r²SCAN+U+rVV10 predicts that LuCuO3 (Cmcm) has a D_calc of 8.42 g/cc and a N(E_F) of 0.356 per eV per atom.
r2SCAN predicts that ordered BeGeAs0.5P1.5 (Pc) has a D_calc of 3.81 g/cc, an energy above the convex hull of competing phases of 5 meV atom⁻¹ and a cohesive energy E_c of 3.86 eV atom⁻¹.
HSE06 predicts that Zr3Pd3CdAs2 (Imm2) has a calculated minimum vertical gap between the valence and conduction bands of 0.26 eV and a calculated energy gap including spin-orbit interaction of 0.27 eV.
r2SCAN predicts that Hf11Ge2N10 (R-3m) has a D_calc of 12.94 g/cc, a cohesive energy E_c of 7.13 eV atom⁻¹ and a N(E_F) of 0.133 per eV per atom.
r2SCAN predicts that Ni8OSe15 (P1) has a D_calc of 6.34 g/cc.
r2SCAN predicts that Zr2NbC3 (Immm) has a K_0 of 258 GPa.
r2SCAN predicts that Ba9MnSn9Ge8 (R3m) (remark: the magnetic order is undecided) has a magnetization M of 0.19 μB per atom.
r2SCAN predicts that Ca3Gd9Al13Si7O44N4 (C2) has a formation enthalpy of -3.24 eV atom⁻¹.